Simulation summary

compound, symmetry, method, remark, result
Rb₂LaNdS₄, P2/m, r2SCAN+rVV10, 4f levels left out, calculated bandgap 2.70 eV
RbKCrS₃, C2/c, r2SCAN+rVV10, -, net magnetization 0.33 μB/atom